We ran LDA on ZrK2Ge2O7 (space group C2/c) (window: 770 1250) and found that its position of the strongest infrared absorption line in the range 770 to 1250 cm⁻¹ is 852 cm-1, its IR intensity of the strongest mode between 770 and 1250 cm⁻¹ is 241 km/mol per formula unit, its volume-normalised total infrared band strength in the range 770–1250 cm⁻¹ is 1.59 km/mol per Å³, its relative contribution of the most intense infrared peak in the range 770–1250 cm⁻¹ to the total intensity of the whole spectrum is 3 % and its maximum phonon frequency ω_max at the Gamma point (no NAC) is 877 cm-1.